We ran BLYP on ordered Hf$_{0.5}$Zr$_{0.5}$O$_2$ [Cmmm, orthorhombic] and found that its total energy with respect to the P-4m2 structure is -31.41 meV atom⁻¹.

We ran DFT (PBEsol) on M-YTaO4 [C2/c] and found that its total energy with respect to the P-4m2 structure is -195.6 meV atom⁻¹.

When HfSnO$_4$ [P2$_1$/c, monoclinic] is calculated with WC (remark: doubtful: it includes the strain energy of another functional's geometry), the total energy with respect to the P-4m2 structure is -32.28 meV atom⁻¹.

We ran MACE-MPA-0 (machine-learned potential) on the hafnium niobium oxide HfNbO4 [I4_1/a] and found that its total energy with respect to the P-4m2 structure is 4.33 meV atom⁻¹.